Calculated properties

- CCHCH2CHCCHCH2CO(ads) → CCHCH2CHCCHCHCO(ads) + H(ads) on the Pt(111) surface: RPBE//rev-vdW-DF2 (remark: not checked against measurements) ΔE of reaction with adsorbates at infinite separation -0.03 eV
- attack of aqueous HF on SiH(SiH3)2–H (molecular model of Si) with Si–H bond rupture, no extra explicit waters, [etchant] = 1 mol/L, direct path with no adduct formed: PBE0-D3(BJ)/SMD//B3LYP-D4 (remark: this method missed its lab check) Gibbs energy of activation at 25 °C taken as the largest increase from the reactants or any preceding minimum 168.7 kJ/mol, log10(k_Eyring/s⁻¹) per bond at 25 °C with 1 mol/L etchant -16.8
- amorphous Si3N4 with surface densities of 4.3 F per nm² and 4.3 NH per nm², O atom (bonded to H and C, and to Si of the surface; donating an H bond to N) of intact adsorbed EtOH, 0.86 nm⁻² coverage: r2SCAN+rVV10 (remark: one small patch, and a learned potential made the glass; the surface is metastable, as it has a lower form) bonded O–H distance 0.99 Å, bonded O–C distance 1.46 Å, O–Si bond length to the surface 1.99 Å, length of the hydrogen bond donated to nitrogen, measured between H and the acceptor 1.84 Å, height z (z = 0 at the top heavy atom of the adsorbate-free surface) 0.0 Å
- (0001) surface of hexagonal La2O3, initially bare, after adsorbing 1.7 HBr per square nanometre, 1.20 nm² surface cell: r2SCAN+rVV10 q_Br from Bader charge analysis, averaged over added Br with 3 La in the first coordination shell -0.75 e, mean Br-La bond length for added Br bonded to 3 La 3.199 Å
- amorphous mixed oxide of indium, gallium and zinc in the atomic proportions 5:1:3, O atom (bonded to 3 In and 1 Zn; 1.85 Å from the defect) at an O vacancy (charge +2; the missing O was bonded to 2 In and 2 Zn; nearest metals In at 2.1 Å, Zn at 2.4 Å, In at 2.5 Å, Zn at 2.7 Å and Zn at 2.9 Å): HSE06 on r2SCAN geometries (remark: such values missed their lab check; a learned potential made the glass; includes a lasting rearrangement of the glass) C_Q(¹⁷O) 2.65 MHz
- Si3N4 on polar Al0.25Ga0.75N surfaces, Ga atom (bonded to 3 N at 2.01 to 2.03 Å; 1.8 Å from the defect's centre; 5.8 Å into the Al0.25Ga0.75N from the interface at the metal face (0001) of Al0.25Ga0.75N) at an N vacancy (charge 0; spin moment 1 μB; 5.8 Å into the Al0.25Ga0.75N from the interface at the N face (000-1) of Al0.25Ga0.75N) in a stack: PBEsol ΔSCF on HSE06 geometries (remark: atoms' shifts narrowly missed their lab check; one small model of the interface) initial-state part of ΔE_B(Ga 2p) w.r.t. the mean E_B of interior sites in Al0.25Ga0.75N with the defect absent -0.07 eV, contribution of final-state effects to the gallium 2p XPS peak shift from the mean position inside the Al0.25Ga0.75N without the defect -0.54 eV
- zircon-type hafnium(IV) silicate, P–Ti complex (P_Si–Ti_Hf), 0 charge state, S = 1/2, near-C2v symmetry: PBEsol on HSE06 geometries net spin magnetization summed over all Hf sites 0.02 electrons, net spin magnetization summed over all O sites 0.08 electrons, net spin magnetization summed over all P sites 0.00 electrons, net spin magnetization summed over all Si sites 0.00 electrons, net spin magnetization summed over all Ti sites 0.90 electrons
- the reaction Al(CH3)2Cl* → Al(CH3)Cl* + CH3* on Al-terminated θ-CuAl2(001) precovered with 2.2 hfac per nm², 1.83 nm² cell, hfac: hexafluoroacetylacetonate: RPBE//rev-vdW-DF2 (remark: the layer has a lower arrangement that the search missed; counts from the reactant's rearranged layer; the top may be too high, as its layer is in a higher form than the reactant's; the search may have missed a lower arrangement of the layer) transition-state level on the energy profile, with the gas-phase reactant as zero 1.55 eV
- Al4Sb3As (P-43m), Ca on Al's site, an ordered alloy: r2SCAN+rVV10 nearest-neighbour Ca–As distance, charge state 0 2.76 Å, Δr(Ca) from the lattice site, q = 0 0.66 Å, nearest-neighbour Ca–As distance, charge state -1 2.77 Å, Δr(Ca) from the lattice site, q = -1 0.36 Å
- cubic calcium difluoride, La–O complex (La_Ca–O_F), in the q = 0 charge state: r²SCAN (remark: such values missed their lab check, which had only other elements) ΔE_B(F 1s) relative to the perfect crystal (initial state, mean of 3 atoms 2.4 Å from the defect centre) 0.33 eV, ΔE_B(Ca 2p) relative to the perfect crystal (initial state, mean of 3 atoms 2.9 Å from the defect centre) -0.32 eV, ΔE_B(F 1s) relative to the perfect crystal (initial state, mean of 3 atoms 3.0 Å from the defect centre) 0.41 eV, initial-state ΔE_B(F 1s) w.r.t. perfect crystal (avg. of 3 atoms at r = 3.6 Å from defect center, lower-valued of 2 site types at this r) -0.16 eV, initial-state F 1s core-level binding energy shift relative to the pristine crystal for an atom 3.6 Å from the defect center (higher value of 2 inequivalent site types at that distance) 0.26 eV, F 1s XPS binding energy shift from the pristine host (initial-state approximation, one atom 4.0 Å away from the defect center) -0.06 eV
- the gas-phase ligand exchange ZrH2F2 + AlH3 → ZrH3F + AlH2F: ωB97X-D3(BJ) bond length r(Zr–F) (reactant 1, reacting bond) 1.89 Å, BO_Mayer(Zr–F) of the reacting bond in reactant 1 0.96, atomic charge of Zr in the first reactant from Hirshfeld population analysis 0.87 e, reacting Al-H bond distance in reactant 2 1.59 Å, Al–H Mayer bond order in the second reactant (reacting bond) 0.95, Hirshfeld partial charge on the Al atom of the second reactant 0.49 e
- rearranged form of fluorinated monoclinic HfO2(-111), with F, then modified (O replaced by 2 F: 0.8 per nm²), recoil ejection of HfF3 from the surface, COM kick to HfF3 along the outward normal, E_recoil = 9.752 eV, 3 Hf-F bonds to slab, group's Hf at depth 1.07 Å from topmost atom, A_cell = 1.31 nm², T = 0 K, one run: r2SCAN molecular dynamics (remark: may be off, as the trajectory didn't conserve energy well) outward normal displacement Δz of HfF3 at 20.04 fs 0.55 Å, outward normal displacement Δz of HfF3 at 38.04 fs 1.01 Å, outward normal displacement Δz of HfF3 at 62.04 fs 1.55 Å, outward normal displacement Δz of HfF3 at 86.04 fs 2.05 Å, outward normal displacement Δz of HfF3 at 110.04 fs 2.51 Å, outward normal displacement Δz of HfF3 at 137.04 fs 3.00 Å
- α-cristobalite SiO2(101) slab bearing 4.9 single silanols (≡Si-OH) per square nanometer of surface, band of the O-H stretch of hydrogen-bonded OH bonded to Hf and Si (one mode per cell) at the reacting site before the step O-HfCl3* + HCOOH → O-HfCl2(O2CH)* + HCl (earlier: HfCl4 binds at O-H and loses Cl as HCl), cell area 1.6 nm²: r2SCAN+rVV10 (remark: such values missed their lab check in r2SCAN+rVV10; rough for a hydrogen-bonded group) ν_anh (Morse estimate) 3326 cm⁻¹
- MoO2Br2/CH3-covered tetragonal MoSi2(112) (Si-terminated, 6.5 CH3/nm²), surface cell area 1.24 nm²: optB88-vdW//rev-vdW-DF2 (remark: the same calculation in rev-vdW-DF2 missed its lab check on clean surfaces; the surface itself rearranges; the layer rearranges into a higher form than its reference, and a lower one may exist; it may split as it lands; the layer has a lower arrangement that the search missed; may include a further rebuilding of the surface) E_ads (negative if bound) -1.67 eV
- zinc-blende SiGe, H–O complex (H_i–O_i), atomically ordered alloy, net magnetization 0 μB/cell (q = +1), 1 μB/cell (q = 0), metastable structure at q = +1: HSE (remark: one charge is never the lowest (negative U); other motions may carry the capture; the carrier moves to other atoms on the way, and a lower barrier may exist; such barriers missed their lab check, and real ones can be far lower) Marcus-theory energy barrier to electron capture, initial charge +1 0.06 eV
- InAl3P4 (P-43m), Sn on In's site, an ordered alloy, in the growth that favours it most, with chemical potentials relative to the elements of 0 eV for Sn and -0.65 eV for In: r2SCAN with HSE06 band edges (remark: not checked against measurements) formation energy at the VBM for charge state +1 -1.24 eV, formation energy at the VBM for charge state -1 3.76 eV, defect formation energy at mid-gap -0.04 eV
- Si(100)-(2×1), with one H on each dimer atom, band of the Si-H stretch of SiH bonded to three Si (3 modes per cell) at the reacting site before the step Si-H* + Hf(NEt2)4 → Si-Hf(NEt2)3* + HNEt2, 1.2 nm² cell: rev-vdW-DF2 average interatomic distance in the bonds that stretch 1.505 Å
- c-boron nitride, Co-for-B substitution (Co_B), charge +1, spin 1/2, about Cs symmetry, nucleus: B with 4 N at 1.55 to 1.56 Å, 2.65 Å from the atom with the most spin, mean of 2 alike: DD-PBE0 on HSE06 geometries isotropic ¹¹B hyperfine coupling constant 6.41 MHz, ¹¹B anisotropic hyperfine constant b (A∥ = a + 2b) 1.34 MHz, nuclear quadrupole coupling constant of ¹¹B 0.40 MHz, integrated spin magnetization in the atom's Voronoi volume 0.007 electrons
- the reaction N2H4* → NH2NH* + H* on Ir(111) precovered with 1.9 (EtCp) per nm², 1.61 nm² cell: harmonic transition-state theory on rev-vdW-DF2 (remark: this method missed its lab check on clean surfaces' barriers) base-10 logarithm of the forward reaction rate constant in s⁻¹ at 200 °C 5.7, base-10 logarithm of the forward reaction rate constant in s⁻¹ at 300 °C 6.8, base-10 logarithm of the forward reaction rate constant in s⁻¹ at 400 °C 7.5, log10 of the reverse rate coefficient in s⁻¹ per surface site at 300 °C, for unit coverages of the reacting species 6.3
- W (Im-3m), free-standing 1.12 nm thick (110) film, 5 atomic layers, with 7 H atoms/nm² adsorbed in an ordered layer on the top face, 300 K, current along [001]: r²SCAN (remark: not checked against measurements) ballistic-limit G/W (chemical potential shift Δμ = -0.2 eV) 13.0 G₀/nm, ballistic-limit G/W (chemical potential shift Δμ = -0.1 eV) 14.1 G₀/nm, ballistic-limit G/W (chemical potential shift Δμ = +0.1 eV) 15.2 G₀/nm, ballistic-limit G/W (chemical potential shift Δμ = +0.2 eV) 16.3 G₀/nm
- GaP (gallium monophosphide), Zn–vacancy complex (Zn_Ga–v_P), charge +1, spin 1/2, about C3v symmetry, nucleus: Ga with 4 P at 2.36 to 2.39 Å, 3.68 Å from the atom with the most spin, mean of 6 alike: PBEsol on HSE06 geometries (remark: this charge is never the stable one; the isotropic part lacks core polarization) A_iso(⁶⁹Ga) 32.2 MHz, anisotropic part (A∥ − a_iso)/2 of the ⁶⁹Ga hyperfine interaction 1.67 MHz
- m-HfO2(-111) fluorinated to 18.3 F per nm², reaction Hf(NMe3)2* + 4 F* → Hf vacancy + HfF4(NMe3)2(g) at a top Hf atom (originally bonded to 6 F; already out on the surface, 6.3 Å from its lattice site), on a reconstructed surface, cell area 1.31 nm²: RPBE//r2SCAN+rVV10 (remark: not checked against measurements; includes a rearrangement of the surface; the surface has many rebuilt forms, and lower ones may exist; the surface is metastable, as it has a lower form) etch product desorption energy 0.34 eV
- theta-Al2O3 (C2/m), Hf on Al's site next to a vacancy of O, charge 0, spin 1/2, on the Al site with 6 O at a mean 1.93 Å and the O site with 3 Al at a mean 1.79 Å, about Cs symmetry, nucleus: Al with 6 O at 1.86 to 2.02 Å, 3.21 Å from the atom with the most spin, mean of 2 alike: HSE (remark: the isotropic part lacks core polarization) isotropic component of the aluminum-27 hyperfine interaction 10.9 MHz, ²⁷Al anisotropic hyperfine constant b (A∥ = a + 2b) 0.67 MHz
- RuSi (ruthenium monosilicide) (Pm-3m, cubic), Cd-for-Si substitution (Cd_Si): r²SCAN (remark: not checked against measurements; may not be converged with the cell's size) heat of solution of cadmium (references: bulk Cd and bulk Si) 1.94 eV
- clean InAs(110), reaction Si2H6(g) → SiH3* + SiH3* (dissociative adsorption; SiH3 goes to the In atom and SiH3 to the As atom) at two bonded surface atoms (bare In and bare As), 1.57 nm² cell: r2SCAN+rVV10 d(Si–In) at the TS (bond formed) 2.98 Å, d(Si–As) at the TS (bond formed) 2.46 Å, R(Si-Si) in the transition-state geometry, bond broken 2.63 Å, lower bound on ν‡ (imaginary mode, absolute value) 127 cm⁻¹
- H3O⁺-mediated acidic hydrolysis of the Si-H bond of Si(SiH3)F2-H in water (model of silicon), 3 added explicit waters, c(etchant) = 1 mol/L, along the associative path: DLPNO-CCSD(T)/CBS//B3LYP-D4 plus ωB97M-V/SMD solvation (remark: this method missed its lab check; in ωB97M-V/SMD it lies below a neighboring minimum, so is no barrier from that side; probably too high, as the hydronium must stay beside the bond) ΔG‡(TS2, H transfer) measured from the separated reactants at 25 °C 76.6 kJ/mol
- gaseous Cu(allyl), name: (allyl)copper: binary-encounter-Bethe (BEB) theory on G0W0 levels//ωB97X-D3(BJ) (remark: not checked against measurements) peak electron-impact TICS 12.4 Å², electron energy at the peak of the ionisation cross section 84 eV
- 4H-carborundum, vanadium-for-Si substitution paired with a Si vacancy defect, hk configuration on Si sites, total magnetic moment 1 μ_B for q = -2 and 0 μ_B for q = -3: r²SCAN (remark: the spin is unsure; may be a broken-symmetry spin state; this method missed its lab check) (3-/2-) triple acceptor level above the valence band 2.47 eV, (3-/2-) triple acceptor level below the conduction band 0.14 eV
- InGaZnO4 (indium gallium zinc oxide) (P2/m, monoclinic), Li–Zn complex (Li_Zn–Zn_Ga), Ga and Zn ordered in rows, charge -1, spin 1/2, about C1 symmetry, nucleus: O with 1 Li at 1.95 Å and 2 Zn at 1.97 to 2.01 Å, with the most spin: HSE ¹⁷O A_iso -49.1 MHz, uniaxial hyperfine constant b of the oxygen-17 nucleus (A∥ = a + 2b) -130 MHz, ¹⁷O quadrupole coupling constant -15.0 MHz, EFG asymmetry parameter η 0.22, integrated spin magnetization in the atom's Voronoi volume 0.877 electrons, integrated s spin density inside the atomic PAW sphere 0.013 electrons
- VSi2 (vanadium disilicide) (P6222, hexagonal), B interstitial (B_i), energetically preferred site, B with 4 Si and 4 V neighbors, B2H6 as the B source, H2 released: RPBE on rescaled r2SCAN geometries (remark: not checked against measurements) heat of solution without zero-point correction 1.45 eV, solution energy including r2SCAN zero-point energy 1.15 eV
- initially bare Ru(0001), then modified (added F: 1.3 per nm²), recoil ejection of F from the surface, kick along the outward normal to the F atom, which has 3 F-Ru bonds to the surface and is outermost, 0.76 nm² cell at 0 K: RPBE on r2SCAN geometries (remark: the same calculation in r2SCAN missed its lab check on differences between elements' cohesive energies) single-point removal energy of neutral F with no geometry optimization 3.82 eV
- restructured bare β-Ga2O3(010) surface, recoil ejection of O from the surface, 9.37 eV recoil of the topmost O atom (2 O-Ga bonds to the surface) at 25° to the outward normal, random open azimuth, 1.37 nm² supercell, 0 K, one trajectory: r2SCAN molecular dynamics normal component of the O kinetic energy after 73.08 fs 0.52 eV